{"compound": "InAlO3", "space_group": "P63/mmc", "system": "(10-10) surface, 5.6 Å film", "method": "PBEsol", "electron affinity [eV]": 4.53}
{"compound": "CaCdF4 (100)", "space_group": "#59", "system": "slab thickness = 7.8 Å", "method": "PBE", "electron affinity [eV]": 3.27}
{"compound": "ordered Cd0.5Zn0.5Se (11-20)", "space_group": "#160", "system": "slab thickness = 4.1 Å", "method": "PBEsol", "electron affinity [eV]": 3.68}
{"compound": "SnGeSiN4", "space_group": "P21/m", "system": "(010) surface, 7.8 Å film", "method": "r²SCAN+D3(BJ)", "electron affinity [eV]": 5.38}
{"compound": "CuGaOS (11-20)", "space_group": "#156", "system": "slab thickness = 3.5 Å", "method": "PBEsol", "electron affinity [eV]": 3.98}
{"compound": "GeBi2S2Te2", "system": "two-dimensional structure", "method": "LDA", "remark": "doubtful", "electron affinity [eV]": 5.43}
{"compound": "PbSnS2", "space_group": "#38", "system": "two-dimensional structure, 2 layers thick", "method": "rVV10", "remark": "doubtful", "electron affinity [eV]": 2.90}
{"compound": "CoI2", "system": "two-dimensional structure", "method": "PBE", "electron affinity [eV]": 5.34}
{"compound": "ordered GaSe0.5S0.5", "space_group": "#160", "system": "two-dimensional structure, 1L", "method": "PBE+D3(BJ)", "remark": "doubtful", "electron affinity [eV]": 3.79}
{"compound": "Ba2Te3 (110)", "space_group": "#109", "system": "slab thickness = 9.4 Å", "method": "rSCAN", "electron affinity [eV]": 3.46}
{"compound": "SnF2", "space_group": "P41212", "system": "(001) surface, 10.6 Å film", "method": "LDA", "electron affinity [eV]": 2.54}
{"compound": "2H-LiNbS2 (10-10)", "system": "slab thickness = 5.8 Å", "method": "PBE", "electron affinity [eV]": 4.34}
{"compound": "1T-SnSe2", "system": "two-dimensional structure, 2 layers thick", "method": "PBE+D3(BJ)", "electron affinity [eV]": 5.31, "measured": "SnSe2 (P-3m1): electron affinity 5.18 eV (n-type)"}
{"compound": "TiO2", "system": "(100) slab, around 14 angstroms thick, outermost oxygen swapped out for sulfur", "method": "PBE", "electron affinity [eV]": 6.14}
{"compound": "ordered SnS1.75Se0.25", "space_group": "#8", "system": "two-dimensional structure, 2 layers thick", "method": "PBE+D3(BJ)", "remark": "doubtful", "electron affinity [eV]": 5.32}
{"compound": "Sc2CSe (11-20)", "space_group": "#160", "system": "slab thickness = 11.4 Å", "method": "PBE", "electron affinity [eV]": 2.42}
{"compound": "TaNbO5", "space_group": "Pmn21", "system": "(100) surface, 3.9 Å film", "method": "PBE+rVV10L", "electron affinity [eV]": 4.05}
{"compound": "ZrO2", "system": "(101) slab, around 15 angstroms thick, outermost oxygen swapped out for selenium", "method": "PBE", "electron affinity [eV]": 4.61}
{"compound": "Mg2ZnO3 (001)", "space_group": "#71", "system": "slab thickness = 9.1 Å", "method": "PW91", "electron affinity [eV]": 2.72}
{"compound": "Ge2SiC (11-20)", "space_group": "#156", "system": "slab thickness = 3.6 Å", "method": "PBE", "electron affinity [eV]": 4.37}
{"compound": "ZrSSe", "space_group": "#164", "system": "two-dimensional structure, 4 layers thick", "method": "PBE+D3(BJ)", "electron affinity [eV]": 5.27}
{"compound": "In2GaSb3 (100)", "space_group": "#119", "system": "slab thickness = 9.2 Å", "method": "PBE", "electron affinity [eV]": 4.04}
{"compound": "hexagonal CdTe (10-10)", "system": "slab thickness = 11.9 Å", "method": "PBEsol", "electron affinity [eV]": 4.04, "measured": "CdTe (cubic, F-43m): electron affinity 4.28 eV"}
{"compound": "CdZnSeTe", "space_group": "P3m1", "system": "(11-20) surface, 4.4 Å film", "method": "PBE", "electron affinity [eV]": 3.46}